Computed values

amorphous Si3N4 with 4.3 NH2 and 4.3 NH per nm², reaction N-H* + HfCl4 → N-HfCl3* + HCl at a full inhibitor layer of acetic acid (bound by AcOH + NH2* → C2H3O2* + NH3; 4.3 per nm²), 1.16 nm² cell, gas at 10 Pa by transition-state theory on HSE06-D3(BJ)//r2SCAN+rVV10 (remark: not checked against measurements; its edge-sharing tetrahedra may be unusually reactive; one patch of a glass that a learned potential made; the slab has a lower form; with estimated vibrations) => log₁₀ of the net reaction rate per surface site (s⁻¹) at 150 °C, side reactions ignored -12.1, log₁₀ of the net reaction rate per surface site (s⁻¹) at 250 °C, side reactions ignored -7.2, log₁₀ of the net reaction rate per surface site (s⁻¹) at 350 °C, side reactions ignored -4.0
a-SiO₂ (4.1 OH/nm²), reaction O-H* + HfCp(NMe2)3 → O-Hf(C5H5)(NMe2)2* + HNMe2 (HfCp(NMe2)3 = (cyclopentadienyl)tris(dimethylamido)hafnium) at a full inhibitor layer of methanesulfonic acid (bound by MeSO3H + OH* → CH3SO3* + H2O; 3.4 per nm²), less one molecule per cell,, 10 Pa gas pressure, 1.45 nm² cell by transition-state theory on rev-vdW-DF2//r2SCAN+rVV10 (remark: not checked against measurements; a spectator ligand has slipped on or left its metal; an unconfirmed saddle; one patch of a glass that a learned potential made; the slab has a lower form; with estimated vibrations) => log₁₀ of the net reaction rate per surface site (s⁻¹) at 150 °C, side reactions ignored -6.7, log₁₀ of the net reaction rate per surface site (s⁻¹) at 250 °C, side reactions ignored -6.5, log₁₀ of the net reaction rate per surface site (s⁻¹) at 350 °C, side reactions ignored -6.4
a-HfO₂ (6.7 OH/nm²), reaction OH* + EtOH → OEt* + H2O (EtOH = ethanol), 10 Pa gas pressure, 1.19 nm² cell by transition-state theory on optB88-vdW//r2SCAN+rVV10 (remark: r2SCAN+rVV10 missed its lab check on sticking probabilities; one patch of a glass that a learned potential made) => log₁₀ of the net reaction rate per surface site (s⁻¹) at 150 °C, side reactions ignored 4.4, log₁₀ of the net reaction rate per surface site (s⁻¹) at 250 °C, side reactions ignored 4.3, log₁₀ of the net reaction rate per surface site (s⁻¹) at 350 °C, side reactions ignored 4.2, log₁₀ of the net reaction rate per surface site (s⁻¹) at 450 °C, side reactions ignored 3.9
bare tungsten(110), reaction [I]* + MoCl5 → Cl* + [I]MoCl4* at a full inhibitor layer of iodoethane (bound by EtI → C2H4* + I* + ½ H2; 2.7 per nm²), 10 Pa gas pressure, 1.48 nm² cell by transition-state theory on rev-vdW-DF2//r2SCAN+rVV10 (remark: not checked against measurements; the adsorbed precursor is ionized, so this holds only at about one per cell; the product can fall back, so it assumes a further step that takes 1 s; with estimated vibrations) => log₁₀ of the net reaction rate per surface site (s⁻¹) at 250 °C, side reactions ignored -5.5, log₁₀ of the net reaction rate per surface site (s⁻¹) at 400 °C, side reactions ignored -7.6, log₁₀ of the net reaction rate per surface site (s⁻¹) at 550 °C, side reactions ignored -8.9
amorphous Al2O3 with 7.2 OH per nm², reaction [C2H3O2]* + MoCl5 → Cl* + [C2H3O2]MoCl4* at a full inhibitor layer of acetic acid (bound by AcOH + OH* → C2H3O2* + H2O; 5.4 per nm²), 1.11 nm² cell, gas at 10 Pa by transition-state theory on HSE06-D3(BJ)//r2SCAN+rVV10 (remark: not checked against measurements; an unconfirmed saddle; one patch of a glass that a learned potential made; other bonds change too; the product can fall back, so it assumes a further step that takes 1 s; the reference layer relaxed to a lower form; the slab has a lower form; with estimated vibrations) => log₁₀ of the net reaction rate per surface site (s⁻¹) at 250 °C, side reactions ignored -14.8, log₁₀ of the net reaction rate per surface site (s⁻¹) at 400 °C, side reactions ignored -15.0, log₁₀ of the net reaction rate per surface site (s⁻¹) at 550 °C, side reactions ignored -15.1
bare ruthenium(0001), reaction HfCp(NMe2)3 → C11H22HfN3* + H* (by C-H scission; HfCp(NMe2)3 = (cyclopentadienyl)tris(dimethylamido)hafnium) at a full inhibitor layer of thiophene (bound by thiophene → C4H4S*; 2.5 per nm²), 10 Pa gas pressure, 1.57 nm² cell by transition-state theory on optB88-vdW//r2SCAN+rVV10 (remark: not checked against measurements; assumes that the H is carried off; with estimated vibrations) => log₁₀ of the net reaction rate per surface site (s⁻¹) at 150 °C, side reactions ignored -2.7, log₁₀ of the net reaction rate per surface site (s⁻¹) at 250 °C, side reactions ignored -3.6, log₁₀ of the net reaction rate per surface site (s⁻¹) at 350 °C, side reactions ignored -4.1
bare copper(111), reaction EtI → C2H4I* + H* (by C-H scission; EtI = iodoethane), 10 Pa gas pressure, 0.88 nm² cell by transition-state theory on r2SCAN+rVV10 (remark: this method missed its lab check on sticking probabilities; a lower path may exist; assumes that the H is carried off; with estimated vibrations) => log₁₀ of the net reaction rate per surface site (s⁻¹) at 150 °C, side reactions ignored -5.5, log₁₀ of the net reaction rate per surface site (s⁻¹) at 250 °C, side reactions ignored -4.2, log₁₀ of the net reaction rate per surface site (s⁻¹) at 350 °C, side reactions ignored -3.2, log₁₀ of the net reaction rate per surface site (s⁻¹) at 450 °C, side reactions ignored -2.5
amorphous TiO2 with 4.1 OH per nm², reaction O-H* + Ti(NMe2)4 → O-Ti(NMe2)3* + HNMe2 (Ti(NMe2)4 = tetrakis(dimethylamido)titanium) at a full inhibitor layer of (dimethylamino)trimethylsilane (bound by SiMe3(NMe2) + H* → SiC3H9* + C2H7N; 3.4 per nm²), less one molecule per cell,, 1.46 nm² cell, gas at 10 Pa by transition-state theory on HSE06-D3(BJ)//r2SCAN+rVV10 (remark: not checked against measurements; one patch of a glass that a learned potential made; with estimated vibrations) => log₁₀ of the net reaction rate per surface site (s⁻¹) at 150 °C, side reactions ignored 4.2, log₁₀ of the net reaction rate per surface site (s⁻¹) at 250 °C, side reactions ignored 3.8, log₁₀ of the net reaction rate per surface site (s⁻¹) at 350 °C, side reactions ignored 2.7
bare (100) face of TiN, reaction MoOCl4 → MoOCl3* + Cl* at a full inhibitor layer of butanal (bound by butanal → C4H7O* + ½ H2; 5.6 per nm²), less one molecule per cell,, 10 Pa gas pressure, 1.78 nm² cell by transition-state theory on r2SCAN+rVV10 (remark: not checked against measurements; from a constrained structure, not a true saddle; its electronic state is in doubt; other bonds change too; the adsorbed precursor is ionized, so this holds only at about one per cell; with estimated vibrations) => log₁₀ of the net reaction rate per surface site (s⁻¹) at 250 °C, side reactions ignored 4.2, log₁₀ of the net reaction rate per surface site (s⁻¹) at 400 °C, side reactions ignored 4.1, log₁₀ of the net reaction rate per surface site (s⁻¹) at 550 °C, side reactions ignored 3.6